compound & symmetry & method & energy spacing of the two uppermost valence bands [eV] \\
\hline
monoclinic Li$_{3}$NdHo$_{2}$Se$_{6}$ (lithium neodymium holmium selenide) & C2/m, No. 12 & r²SCAN & 0.07 \\